Simulation summary

Q: What does HSE06 ΔSCF on r²SCAN+rVV10 geometries give for a C atom (in a molecule with no bond to the surface; bonded to 2 H, C and S) of intact adsorbed HexSH on α-cristobalite SiO₂(101) with 4.9 Q³ silanols/nm² (adsorbed at a surface density of 0.61 × 10¹⁴ per cm²) (remark: its lab check passed, but had no case like this)?
A: The C 1s binding energy (referenced to the vacuum level of the adsorbate-free surface, calibrated to one measured line) is 290.84 eV.

Q: What does HSE06 ΔSCF on r²SCAN+rVV10 geometries give for a C atom (in C8H25HfN4; bonded to 3 H and N; one of 8 alike) of reacted Hf(NMe2)4 (turned into C8H25HfN4 (with H from the slab, on Hf and O)) on amorphous HfO₂ with 6.7 OH groups/nm² (adsorbed at a surface density of 0.84 × 10¹⁴ per cm²) (remark: its lab check passed, but had no case like this; one small patch, and a learned potential made the glass; other products may be lower)?
A: The C 1s binding energy (referenced to the vacuum level of the adsorbate-free surface, calibrated to one measured line) is 290.36 eV.

Q: What does PBEsol ΔSCF on r²SCAN+rVV10 geometries give for a C atom (bonded to 3 H and S) of intact adsorbed MeSH on adsorbate-free Mo (110) facet (adsorbed at a surface density of 0.89 × 10¹⁴ per cm²) (remark: its lab check passed, but had no case like this; at best metastable, as a reacted form is lower)?
A: The C 1s core-level binding energy relative to EF (calibrated against one experimental peak) is 285.03 eV.

Q: What does HSE06 ΔSCF on r²SCAN+rVV10 geometries give for a C atom (bonded to 2 F and C, and to Si of the surface; one of 2 alike) of intact adsorbed hexafluorobutadiene on clean Si(100)-p(2×2) surface with asymmetric dimers (adsorbed at a surface density of 0.85 × 10¹⁴ per cm²) (remark: its lab check passed, but had no case like this)?
A: The C 1s binding energy (referenced to the vacuum level of the adsorbate-free surface, calibrated to one measured line) is 293.17 eV.

Q: What does RPBE ΔSCF on r²SCAN+rVV10 geometries give for a C atom (in CH3; bonded to 3 H, and to 3 Ru of the surface) of reacted SiMe3(OEt) (split into C4H11OSi (on Ru) and CH3 (on Ru)) on adsorbate-free Ru (0001) facet (adsorbed at a surface density of 0.99 × 10¹⁴ per cm²) (remark: its lab check passed, but had no case like this; other products may be lower)?
A: The C 1s core-level binding energy relative to EF (calibrated against one experimental peak) is 284.14 eV.